* low-density non-crystalline InGaZnO4 (mass density 5.24 g/cm³), Ga atom (bonded to 4 O; 2.92 Å from the defect) at interstitial H (charge +1; as a hydroxyl; nearest metals Ga at 2.5 Å, Ga at 2.6 Å, Zn at 2.6 Å, In at 2.7 Å and Ga at 2.9 Å): LAK on r2SCAN geometries (remark: such values missed their lab check; a learned potential made the glass) NQCC C_Q for Ga-71 17.1 MHz